Computed values

formula & case & theory & remark & chlorine–germanium bond length [Å] & height relative to the topmost heavy atom of the surface before adsorption [Å] \\
\hline
bare NiAl(110) & Cl atom (in Cl3Ge; bonded to Ge) of reacted GeCl4 (split into Cl3Ge (on Al and Ni) and Cl (on Al and Ni)), coverage 1.08 per nm² & r2SCAN+rVV10 & other products may be lower & 2.16 & 3.8 \\